Ta(NH)I adsorbed on N-terminated ε-TaN(10-11) by rev-vdW-DF2 → shortest bond from adsorbate Ta to surface N 2.06 Å, shortest bond from adsorbate Ta to surface Ta 2.77 Å, shortest bond from adsorbate N to surface Ta 2.15 Å, Ta-I bond length within the adsorbate 2.68 Å, Ta-N bond length within the adsorbate 2.03 Å, N-H bond length within the adsorbate 1.03 Å